Compound; Symmetry; Theory; Result
La5Ge2Bi; I4/mcm; r2SCAN; "resistivity times mean free path along worst axis 57.5 ×10⁻¹⁶ Ω m²; spin polarisation of current 28 %"
LaAg8Ga4; I4/mmm; r2SCAN; "absorption of a small sphere in water (400 to 700 nm) 19 μm²/μm³; absorption of a small sphere in water (700 to 1350 nm) 3.4 μm²/μm³"
K2Ni2PuS4; C2/m; r2SCAN; "states at the Fermi level per eV per atom of its element (Ni 3d) 0.70; states at the Fermi level per eV per atom of its element (Pu 6d) 0.13; states at the Fermi level per eV per atom of its element (Pu 5f) 2.01; states at the Fermi level per eV per atom of its element (S 3p) 0.096"
BiOTeSe2; P4/nmm; r2SCAN; formation energy -0.51 eV/atom
C16H12F4N2O3S; P-1; r2SCAN+rVV10; formation energy -0.42 eV/atom
RbHgF4; C2/c; r2SCAN; "electron mass (along c) 14 m_e; electron mass (along b) 16 m_e"
Hf4GaN2; Cmcm; r2SCAN; "elastic constant (C44) 94.8 GPa; elastic constant (C55) 132 GPa; elastic constant (C66) 159 GPa"
anti-Ruddlesden–Popper Ca4As2O; I4/mmm; r2SCAN; "shear modulus 45.9 GPa; Young's modulus 111 GPa; Poisson ratio 0.20; density 3.42 g/cm³; hydrostatic bulk modulus 62.4 GPa; universal anisotropy index 0.08"